Simulation summary

an isolated pair of neutral N and La atoms (lowest electronic state found, head-on collision, by centre-of-mass energy) was studied in scalar-relativistic Hartree-Fock (remark: not checked against measurements), where its distance of closest approach (at 3000 eV) equals 0.2974 Å.
an isolated neutral F–Lu atom pair (head-on approach along the lowest potential curve found, at the stated c.m. energy) was studied in scalar-relativistic ωB97M-V (remark: not checked against measurements), where its distance of closest approach (at 1000 eV) equals 0.4883 Å and its distance of closest approach (at 3000 eV) equals 0.3341 Å.
an isolated neutral Ni–Bi atom pair (head-on approach along the lowest potential curve found, at the stated c.m. energy) was studied in scalar-relativistic LDA (remark: not checked against measurements; lacks spin-orbit coupling, which matters here), where its distance of closest approach (at 1 eV) equals 1.789 Å, its distance of closest approach (at 3 eV) equals 1.722 Å, its distance of closest approach (at 10 eV) equals 1.581 Å, its distance of closest approach (at 30 eV) equals 1.387 Å, its distance of closest approach (at 100 eV) equals 1.138 Å and its distance of closest approach (at 300 eV) equals 0.905 Å.
an isolated pair of neutral C and Cu atoms (lowest electronic state found, head-on collision, by centre-of-mass energy) was studied in scalar-relativistic CCSD(T) (remark: not checked against measurements), where its distance of closest approach (at 1000 eV) equals 0.3472 Å and its distance of closest approach (at 3000 eV) equals 0.2144 Å.
Within scalar-relativistic Hartree-Fock, an isolated pair of neutral In and Bi atoms (lowest electronic state found, head-on collision, by centre-of-mass energy) (remark: not checked against measurements; lacks spin-orbit coupling, which matters here) is found to have a distance of closest approach (at 1 eV) of 2.391 Å, a distance of closest approach (at 3 eV) of 2.176 Å, a distance of closest approach (at 10 eV) of 1.883 Å, a distance of closest approach (at 30 eV) of 1.593 Å and a distance of closest approach (at 100 eV) of 1.297 Å.
an isolated pair of neutral Be and Fe atoms (lowest electronic state found, head-on collision, by centre-of-mass energy) was studied in scalar-relativistic LDA (remark: not checked against measurements), where its distance of closest approach (at 1000 eV) equals 0.2879 Å and its distance of closest approach (at 3000 eV) equals 0.1727 Å.
Within scalar-relativistic r2SCAN, an isolated neutral S–Nb atom pair (head-on approach along the lowest potential curve found, at the stated c.m. energy) (remark: not checked against measurements) is found to have a distance of closest approach (at 1000 eV) of 0.535 Å and a distance of closest approach (at 3000 eV) of 0.3637 Å.
Within scalar-relativistic PBE0, an isolated neutral Na–In atom pair (head-on approach along the lowest potential curve found, at the stated c.m. energy) (remark: not checked against measurements) is found to have a distance of closest approach (at 1 eV) of 2.183 Å, a distance of closest approach (at 3 eV) of 1.922 Å, a distance of closest approach (at 10 eV) of 1.561 Å, a distance of closest approach (at 30 eV) of 1.268 Å, a distance of closest approach (at 100 eV) of 0.992 Å and a distance of closest approach (at 300 eV) of 0.741 Å.
an isolated neutral Mg–P atom pair (head-on approach along the lowest potential curve found, at the stated c.m. energy) was studied in scalar-relativistic MP2 (remark: not checked against measurements), where its distance of closest approach (at 3000 eV) equals 0.231 Å.
Within scalar-relativistic LDA, the isolated neutral Xe–Xe diatomic system (head-on approach along the lowest potential curve found, at the stated c.m. energy) (remark: the same calculation in r2SCAN missed its lab check on noble gases' repulsion below 80 eV) is found to have a distance of closest approach (at 1000 eV) of 0.753 Å and a distance of closest approach (at 3000 eV) of 0.538 Å.
an isolated pair of neutral Al and Te atoms (lowest electronic state found, head-on collision, by centre-of-mass energy) was studied in scalar-relativistic MP2 (remark: not checked against measurements; less sure, as one determinant describes the pair poorly), where its distance of closest approach (at 1000 eV) equals 0.545 Å.
an isolated neutral Na–Br atom pair (head-on approach along the lowest potential curve found, at the stated c.m. energy) was studied in scalar-relativistic LDA (remark: not checked against measurements), where its distance of closest approach (at 1 eV) equals 1.714 Å, its distance of closest approach (at 3 eV) equals 1.634 Å, its distance of closest approach (at 10 eV) equals 1.450 Å, its distance of closest approach (at 30 eV) equals 1.187 Å, its distance of closest approach (at 100 eV) equals 0.897 Å and its distance of closest approach (at 300 eV) equals 0.680 Å.
an isolated pair of neutral Mg and Fe atoms (lowest electronic state found, head-on collision, by centre-of-mass energy) was studied in scalar-relativistic MP2 (remark: not checked against measurements; less sure, as one determinant describes the pair poorly), where its distance of closest approach (at 30 eV) equals 1.137 Å.
Within scalar-relativistic CCSD(T), an isolated neutral Se–Pt atom pair (head-on approach along the lowest potential curve found, at the stated c.m. energy) (remark: not checked against measurements; lacks spin-orbit coupling, which matters here) is found to have a distance of closest approach (at 1 eV) of 1.744 Å, a distance of closest approach (at 3 eV) of 1.690 Å, a distance of closest approach (at 10 eV) of 1.567 Å, a distance of closest approach (at 30 eV) of 1.391 Å and a distance of closest approach (at 100 eV) of 1.156 Å.
Within scalar-relativistic CCSD(T), an isolated neutral K–In atom pair (head-on approach along the lowest potential curve found, at the stated c.m. energy) (remark: not checked against measurements) is found to have a distance of closest approach (at 1000 eV) of 0.596 Å and a distance of closest approach (at 3000 eV) of 0.4031 Å.
an isolated neutral B–Ag atom pair (head-on approach along the lowest potential curve found, at the stated c.m. energy) was studied in scalar-relativistic MP2 (remark: not checked against measurements), where its distance of closest approach (at 1 eV) equals 1.477 Å, its distance of closest approach (at 3 eV) equals 1.392 Å, its distance of closest approach (at 10 eV) equals 1.225 Å, its distance of closest approach (at 30 eV) equals 1.023 Å, its distance of closest approach (at 100 eV) equals 0.796 Å and its distance of closest approach (at 300 eV) equals 0.597 Å.
Within scalar-relativistic LDA, an isolated neutral O–Se atom pair (head-on approach along the lowest potential curve found, at the stated c.m. energy) (remark: not checked against measurements) is found to have a distance of closest approach (at 1000 eV) of 0.4083 Å and a distance of closest approach (at 3000 eV) of 0.2633 Å.
Within scalar-relativistic LDA, an isolated pair of neutral Mo and Cd atoms (lowest electronic state found, head-on collision, by centre-of-mass energy) (remark: not checked against measurements) is found to have a distance of closest approach (at 1 eV) of 2.197 Å, a distance of closest approach (at 3 eV) of 2.027 Å, a distance of closest approach (at 10 eV) of 1.757 Å, a distance of closest approach (at 30 eV) of 1.483 Å, a distance of closest approach (at 100 eV) of 1.178 Å and a distance of closest approach (at 300 eV) of 0.928 Å.
an isolated neutral H–Mn atom pair (head-on approach along the lowest potential curve found, at the stated c.m. energy) was studied in scalar-relativistic r2SCAN (remark: not checked against measurements), where its distance of closest approach (at 1000 eV) equals 0.1502 Å and its distance of closest approach (at 3000 eV) equals 0.0733 Å.
Within scalar-relativistic LDA, an isolated pair of neutral B and Mn atoms (lowest electronic state found, head-on collision, by centre-of-mass energy) (remark: not checked against measurements) is found to have a distance of closest approach (at 1 eV) of 1.237 Å, a distance of closest approach (at 3 eV) of 1.174 Å, a distance of closest approach (at 10 eV) of 1.045 Å, a distance of closest approach (at 30 eV) of 0.880 Å, a distance of closest approach (at 100 eV) of 0.677 Å and a distance of closest approach (at 300 eV) of 0.4944 Å.
Within scalar-relativistic ωB97M-V, an isolated pair of neutral Cu and W atoms (lowest electronic state found, head-on collision, by centre-of-mass energy) (remark: not checked against measurements; lacks spin-orbit coupling, which matters here) is found to have a distance of closest approach (at 1 eV) of 1.863 Å, a distance of closest approach (at 3 eV) of 1.753 Å, a distance of closest approach (at 10 eV) of 1.552 Å, a distance of closest approach (at 30 eV) of 1.327 Å and a distance of closest approach (at 100 eV) of 1.078 Å.
an isolated pair of neutral Ni and Ba atoms (lowest electronic state found, head-on collision, by centre-of-mass energy) was studied in scalar-relativistic CCSD(T) (remark: not checked against measurements), where its distance of closest approach (at 1 eV) equals 1.794 Å, its distance of closest approach (at 3 eV) equals 1.700 Å, its distance of closest approach (at 10 eV) equals 1.532 Å, its distance of closest approach (at 30 eV) equals 1.328 Å, its distance of closest approach (at 100 eV) equals 1.082 Å and its distance of closest approach (at 300 eV) equals 0.866 Å.
an isolated neutral As–Cs atom pair (head-on approach along the lowest potential curve found, at the stated c.m. energy) was studied in scalar-relativistic PBE0 (remark: not checked against measurements), where its distance of closest approach (at 1000 eV) equals 0.675 Å and its distance of closest approach (at 3000 eV) equals 0.4748 Å.
an isolated neutral O–Lu atom pair (head-on approach along the lowest potential curve found, at the stated c.m. energy) was studied in scalar-relativistic PBE0 (remark: not checked against measurements), where its distance of closest approach (at 1000 eV) equals 0.4711 Å and its distance of closest approach (at 3000 eV) equals 0.3206 Å.